DFT results

With r²SCAN+rVV10 with PBEsol's Born charges and ε∞, we obtain for perovskite-type SrSnO3 ((001) film at -2% biaxial strain, space group P21/m, pseudocubic axes a ≤ b, single domain at 0 K and fixed strain) (remark: not checked against measurements) a ΔD/(ε_0 ΔE) normal to the film between E = ±1 MV/cm of 17.6, a change in out-of-plane polarization from 0 to 1 MV/cm of 1.47 μC/cm2 and an electrostatic energy density stored at 1 MV/cm along the film normal of 0.73 J/cm³.